Computed values

We ran PBEsol on trigonal AlInSb2 [P3m1] and found that its harmonic mean of the directional hole effective masses is 0.085 mₑ.

When cubic CoSiV [F-43m] (+2% uniaxial strain parallel to [001]) is calculated with AM05 (remark: without LO-TO splitting), the top zone-centre optical mode is 381 cm⁻¹.